hexagonal Ta2N in P-31m, no. 162, dilute substitutional boron impurity at the nitrogen site / r2SCAN meta-GGA (remark: with a chemical potential of -3.08 eV for the replaced atom) / heat of solution from its element -1.74 eV
beta-Si3N4, substitutional carbon impurity at the silicon site next to a substitutional titanium impurity at the silicon site / r2SCAN meta-GGA (remark: some electrons of C_Si–Ti_Si(-4) may be the host's own; C_Si–Ti_Si(-4) may not be converged) / binding energy (positive if they attract) (C_Si(-2) + Ti_Si(-2) → C_Si–Ti_Si(-4)) 0.12 eV
(0001) CaAgBi surface in P6_3mc, no. 186, terminated by half a plane of Ca, with Ag beneath and, on the other side, terminated by half a plane of Ca, with Bi beneath / r²SCAN+rVV10 / mean surface energy 0.95 J/m² / mean tensile surface stress averaged over directions 0.0 N/m
C18H15CrNO3 in P-1, Cl on O's site, site 2i at 0.41 0.1 0.03 / HSE06 hybrid DFT / transition level above valence band (+1/0) 1.63 eV / transition level below conduction band (+1/0) 2.35 eV / transition level above valence band (0/-1) 3.63 eV / transition level below conduction band (0/-1) 0.35 eV
zinc-blende GeSi, substitutional gadolinium impurity at the silicon site / r²SCAN with HSE06 band edges / zero phonon line (hole capture at charge -1) 0.58 eV / relaxation energy (hole capture at charge -1) 0.27 eV / mean phonon energy (hole capture at charge -1) 17 meV / lower bound on the Huang Rhys factor (hole capture at charge -1) 15.3 / classical barrier to nonradiative capture (hole capture at charge -1) 0.09 eV / emission peak if radiative (hole capture at charge -1) 0.32 eV
(100) cubic K2Sn2O3 surface, terminated by half a plane of K4O2, with O beneath, from the bulk band edges / r2SCAN meta-GGA (remark: The ionisation energy lies outside the usual range, so it may be wrong) / electron affinity -0.2 eV
zinc-blende AlAs in F-43m, no. 216, substitutional carbon impurity at the arsenic site next to a vacancy on the arsenic sublattice / r2SCAN meta-GGA / transition level above valence band (+2/0) 0.37 eV / transition level above valence band (0/-2) 1.52 eV
(110) FeSi64 surface in P-43m, no. 215, terminated by 16 Si, with FeSi16 beneath, from the bulk band edges / r2SCAN meta-GGA / ionization energy 5.0 eV
VP5O15 in P2_1/m, no. 11 / HSE06 hybrid DFT / calculated layer band gap 2.51 eV
(100) eta-carbide-type W3Fe3N surface, terminated by half a plane of Fe2N2, with 2 Fe beneath / r2SCAN meta-GGA / surface energy 2.9 J/m2
SiSe2 in P21/c, As on Se's site, site 4e at 0.42 0.17 0.4 / r²SCAN+rVV10 with HSE06 band edges / transition level above valence band (+1/0) 0.30 eV / transition level above valence band (0/-1) 1.54 eV / transition level below conduction band (0/-1) 1.54 eV
CaPdIn4 in Cmcm, (112) surface, ending in In over Pd / r2SCAN meta-GGA / outer atoms move out from slab middle (In) 0.03 Å
Ta4MoC4 in I4/m, (101) surface, ending in Ta over C and Ta / r2SCAN meta-GGA / work function 3.4 eV
(10-10) Ru5Pt surface in P-62m, no. 189, terminated by half a plane of RuPt, with 2 Ru beneath / r2SCAN meta-GGA / tensile surface stress averaged over directions 2.5 N/m
BiSbS3 in Pnma, no. 62, neutral vacancy on the antimony sublattice, Sb-rich limit / r²SCAN+rVV10 / unrelaxed formation energy 4.48 eV / change of net moment 1 μB
La3ZnAlS7 in P6_3, no. 173, vacancy on the zinc sublattice / DD-RSH-CAM (remark: further charges may be stable) / transition level above valence band (+2/0) 1.06 eV / transition level below conduction band (+2/0) 2.63 eV / transition level above valence band (0/-2) 1.27 eV / transition level below conduction band (0/-2) 2.42 eV
monoclinic HfO2 in P2_1/c, no. 14, substitutional scandium impurity at the hafnium site next to a substitutional tin impurity at the hafnium site / HSE06 hybrid DFT / binding energy (positive if they attract) (Fermi level at mid-gap) 0.03 eV / binding energy (positive if they attract) (Fermi level at the conduction band's bottom) -0.26 eV / binding energy (positive if they attract) (between neutral defects) 0.02 eV
MgGeN2 in Cm, no. 8, magnesium on the germanium site, position 2a, x/a = 0.75, y/b = 0, z/c = 0.27 / HSE06 hybrid DFT (remark: further charges may be stable) / transition level above valence band (-1/-2) 0.83 eV / transition level below conduction band (-1/-2) 1.92 eV
corundum Al2O3 in R-3c, no. 167, ruthenium hopping between interstitial positions, singly positive, unpaired electrons: 1 / HSE06 hybrid DFT / migration barrier (within the (0 0 1) plane) 2.85 eV
NaTa3O8 in Ibam, no. 72, vacancy on the tantalum sublattice, 8j site at (0.24, 0.26, 0) / r²SCAN with HSE06 band edges (remark: further charges may be stable) / zero phonon line (electron capture at charge 0) 2.32 eV / relaxation energy (electron capture at charge 0) 1.27 eV / emission peak if radiative (electron capture at charge 0) 1.05 eV / emission width at 300 K (electron capture at charge 0) 0.69 eV
(0001) NiPtO3 surface in R-3, no. 148, Ni-terminated, with 3 O beneath, from the bulk band edges / r²SCAN+U / electron affinity 3.3 eV
(11-20) cinnabar-type HgO surface, O-terminated, with 2 Hg beneath, from the bulk band edges / HSE06 hybrid DFT / electron affinity 5.1 eV
beta-Ga2O3, substitutional sulfur impurity at the oxygen site next to a vacancy on the gallium sublattice / HSE06 hybrid DFT (remark: S_O–v_Ga(+5) may not be converged; S_O–v_Ga can rearrange into a lower defect; S_O(+4) may not be converged; the host may rearrange around S_O(+4); v_Ga(+2) can rearrange into a lower defect; the host may rearrange around v_Ga(+2); v_Ga can rearrange into a lower defect) / binding energy (positive if they attract) (Fermi level at the host's own trapped hole's level) 7.23 eV
(111) Heusler ScCu2In surface, terminated by half a plane of Cu, with Sc beneath / r2SCAN meta-GGA / work function 3.6 eV
(010) beta-Gd2B4O9 surface, O-terminated, with Gd beneath / r2SCAN meta-GGA / moment within spheres of topmost atoms (Gd) 6.81 μB
LiSbF6 in R-3, S on F's site / r²SCAN with HSE06 band edges (remark: further charges may be stable) / zero phonon line (hole capture at charge -1) 5.92 eV / relaxation energy (hole capture at charge -1) 1.29 eV / mean phonon energy (hole capture at charge -1) 53 meV / lower bound on the Huang Rhys factor (hole capture at charge -1) 24.3 / classical barrier to nonradiative capture (hole capture at charge -1) 4.14 eV / emission peak if radiative (hole capture at charge -1) 4.63 eV
rutile TiO2, copper hopping between interstitial positions, doubly positive, unpaired electrons: 1 / r2SCAN meta-GGA (remark: this method missed its lab check) / migration barrier (along [0 0 1]) 0.30 eV
ilmenite-type CuVO3 in R-3, no. 148, neutral vacancy on the oxygen sublattice, O-rich limit / r2SCAN meta-GGA / unrelaxed formation energy 4.55 eV / change of net moment 2 μB
(100) CsCl-type NiGa surface, terminated by half a plane of Ni, with Ga beneath / r2SCAN meta-GGA / work function 4.6 eV
BiSbTe3 in P2/m, no. 10, tellurium interstitial / r²SCAN+rVV10 with HSE06 band edges / transition level above valence band (+4/0) 0.09 eV / transition level below conduction band (+4/0) 0.55 eV
LuBi(BO3)2 in R-3, no. 148, small hole polaron / r2SCAN meta-GGA / trapping energy 0.60 eV / level above valence band 1.51 eV / distortion energy 0.91 eV
(0001) TaNbInC surface in P-6m2, no. 187, In-terminated, with Ta beneath / r2SCAN meta-GGA / work function 4.2 eV